{"formula": "clean RuAl(110) surface", "case": "ordered monolayer of the carboxylic acid C12H25NO2 (R-COOH → RCOO* + ½ H2, R = 11-aminoundecyl), Γ = 3.99 molecules nm⁻², 1/cell", "xc": "r2SCAN+rVV10 on rev-vdW-DF2 geometries", "remark": "this kind of calculation missed its lab check; r2SCAN+rVV10's magnetism here may be an artefact; such changes were mostly too negative", "work function change upon coating [eV]": -2.31}
{"formula": "monoclinic hafnium oxide", "case": "substitutional Ir impurity at the Hf site (IrHf), charge 0, spin 1/2, about C1 symmetry, nucleus: O with 1 Ir at 1.94 Å and 2 Hf at 2.06 to 2.16 Å, 1.94 Å from the atom with the most spin", "xc": "r2SCAN on HSE06 geometries", "remark": "in a test radical the isotropic part was over 25% off the all-electron value", "¹⁷O hyperfine coupling (A_xx + A_yy + A_zz)/3 [MHz]": -12.0, "electron–nuclear dipolar coupling constant T for ¹⁷O (A∥ = A_iso + 2T) [MHz]": -13.9}
{"formula": "Si-C bond rupture in the SiF₃-CH₂Cl model cluster by acid hydrolysis with H₃O⁺(aq), representing a pristine or plasma-processed low-k film", "case": "associative attack at 1 molar etchant, with 3 more water molecules included explicitly", "xc": "LC-ωPBE-D3(BJ)/SMD//B3LYP-D4", "remark": "this method missed its lab check; probably too high, as the hydronium must stay beside the bond", "ΔG‡ at 25 °C (maximum rise in G from the reactants or any prior minimum) [kJ mol⁻¹]": 178.3, "log10 of the reaction rate per bond in 1/s from the Eyring equation at 25 °C with 1 M etchant": -18.4}
{"formula": "β-Si₃N₄(0001) at surface densities of 6.0 F nm⁻² and 6.0 NH nm⁻²", "case": "etch step (*N)2SiF2 + FNO(g) → (*N)SiF3 + *N(NO) (FNO breaking the Si-N back bond; once the site has reacted with 1 HF; the site also has a dative bond to *NH2), periodic slab with a lateral area of 1.50 nm²", "xc": "transition-state theory on rev-vdW-DF2//r2SCAN+rVV10", "remark": "r2SCAN+rVV10 missed its lab check on barriers; a lower path may exist", "log₁₀ of the barrier-crossing rate (s⁻¹ per free site) from the gas phase at 25 °C and 1 Torr": -6.2, "log₁₀ of the barrier-crossing rate (s⁻¹ per free site) from the gas phase at 250 °C and 1 Torr": -3.3, "log₁₀ of the barrier-crossing rate (s⁻¹ per free site) from the gas phase at 600 °C and 1 Torr": -1.5, "log₁₀ of the surface reaction rate constant k (s⁻¹) from the adsorbed state at 25 °C": 0.0, "log₁₀ of the surface reaction rate constant k (s⁻¹) from the adsorbed state at 250 °C": 4.5, "log₁₀ of the surface reaction rate constant k (s⁻¹) from the adsorbed state at 600 °C": 6.9}
{"formula": "the reactant complex of the gas-phase insertion TaI5 + GeH2 → Ta(GeH2I)I4", "case": "singlet", "xc": "r2SCAN-D4//ωB97X-D3(BJ)", "remark": "not checked against measurements", "relative enthalpy at 298 K (vs. separated reactants) [kJ mol⁻¹]": -135.2}
{"formula": "Ir diffusion along the (10-12)[1-210] symmetric tilt grain boundary in hcp Ru", "xc": "DFT-PBEsol", "remark": "the same calculation in r2SCAN missed its lab check", "segregation energy from the energetically most favorable site in bulk ruthenium (negative if exothermic) [eV]": 0.03}
{"formula": "surface obtained by adding 4.4 F atoms per nm² to bare Al(110)", "case": "recoil ejection of AlF2 from the surface, COM kick to AlF₂ along the outward normal, 2 Al-F bonds to slab, group's Al at depth 1.43 Å from topmost atom, A_cell = 0.90 nm², T = 0 K", "xc": "r2SCAN molecular dynamics", "remark": "not checked against measurements", "outward E_kin of AlF₂ after escape (estimate for 9.124 eV recoil) [eV]": 1.19, "outward E_kin of AlF₂ after escape (estimate for 10.2 eV recoil) [eV]": 3.36}
{"formula": "a single Co adatom on Cu(100) with a quarter monolayer of N", "xc": "r2SCAN+rVV10", "remark": "the adatom is metastable, as it's lower once it enters or rearranges the surface; the added element's arrangement is assumed", "distance to the closest N atom at the energetically most favorable site [Å]": 1.67, "perpendicular height over the clean surface's highest atom, in the most favorable site [Å]": 1.21, "net atomic charge from Bader analysis at the most stable site [e]": 0.52, "Hirshfeld spin moment (absolute value) of the adsorbed atom at its global-minimum adsorption site [μ_B]": 1.82}
{"formula": "amorphous In-Ga oxide (In:Ga = 2:1)", "case": "In atom (bonded to 5 O; 2.63 Å from the defect) at an O vacancy (charge +2; the missing O was bonded to 2 In and 1 Ga; nearest metals Ga at 2.0 Å, In at 2.2 Å, In at 2.6 Å, In at 3.0 Å and Ga at 3.4 Å)", "xc": "HSE06 on r2SCAN geometries", "remark": "such values missed their lab check, which had only other elements; a learned potential made the glass; the sign means little, as η is near 1", "¹¹⁵In quadrupole coupling C_Q (eQV_zz/h) [MHz]": -393}
{"formula": "MFM capacitor at V = 0 (film: Pca21 Hf₀.₅Zr₀.₅O₂ (001), both electrodes: IrO₂ (100) with O termination)", "case": "8 cation planes thick, ordered alloy, rutile IrO2 strained to fit the film, abrupt single-domain model, polarization counted from cubic fluorite, with 1/2 O added and 1/2 H added for each outermost cation at its top interface, polarized away from the top interface", "xc": "LDA on r2SCAN+rVV10 geometries", "remark": "not checked against measurements; the reference film became distorted at an interface", "change in electron barrier height at the top interface relative to the stoichiometric interface [eV]": 0.22}
{"formula": "Y atom dissolved interstitially in amorphous Si₂N₂O", "case": "q = +1, cell-to-cell mean", "xc": "DD-PBE0 on r2SCAN geometries", "remark": "not checked against measurements; a learned potential made the glass; the guest binds to a flaw of the glass in some cells; a lower path may be missing; the glass settles at the lowest site, which raises the barrier", "activation barrier for moving 10 Å from the ground-state site [eV]": 4.84}
{"formula": "amorphous In-Ga-Zn oxide (In:Ga:Zn = 2:1:3)", "case": "nearest metal to an H on metal at an O vacancy holding one H (charge +1)", "xc": "LAK on r2SCAN geometries", "remark": "such values missed their lab check, which had only other elements; a learned potential made the glass; some sites include a lasting rearrangement of the glass", "7-site mean of the magnitude of C_Q = eQV_zz/h for In-115 where the atom in question is In [MHz]": 220, "min. absolute ¹¹⁵In QCC (C_Q, 7 In sites) [MHz]": 102, "largest absolute ¹¹⁵In quadrupole coupling constant C_Q among 7 sites where the atom is In [MHz]": 414, "¹¹⁵In C_Q magnitude std. dev. (1σ, 7 In sites) [MHz]": 100, "mean magnitude of the nuclear quadrupole coupling constant C_Q of ¹¹⁵In over the 4 sites bonded to 4 O and 1 H [MHz]": 279, "mean magnitude of the nuclear quadrupole coupling constant C_Q of ¹¹⁵In over the 3 sites bonded to 5 O and 1 H [MHz]": 140}